DFT results

Within MS2, orthorhombic CrHfZrSe (Amm2) (superlattice, 1/1 stacking) (remark: doubtful: it includes the strain energy of another functional's geometry) is found to have a formation energy of -0.3 eV/atom. Within r2SCAN meta-GGA, Nb6InSn (Pm-3) (1 + 1 superlattice) is found to have a formation energy of -0.1 eV/atom. NbSeSH (R3m) (1 + 1 superlattice) was studied in HSE06+D3(BJ), where its formation energy equals -1.0 eV/atom. Within SevenNet-l3i5 (machine-learned potential), In2SeS (P2/m) (1 + 1 superlattice) (remark: doubtful: it relaxed to a cell whose proportions differ from the given one's by over 8%) is found to have a formation energy of -0.5 eV/atom. orthorhombic Pd6NbTa (Pmm2) (superlattice, 1/1 stacking) was studied in SOGGA, where its formation energy equals -0.5 eV/atom. Within r²SCAN+D4, tetragonal CdBa2 (I4/mmm) (remark: doubtful: it includes the strain energy of another functional's geometry) is found to have a formation energy of -0.2 eV/atom. rhombohedral CrCu2SbTe4 (R-3m) (superlattice, 1/1 stacking) was studied in MACE-MPA-0 (machine-learned potential), where its formation energy equals 0.1 eV/atom. tetragonal Ni2PtFe (I-4m2) was studied in OFR2 (remark: doubtful: it includes the strain energy of another functional's geometry), where its formation energy equals -0.1 eV/atom.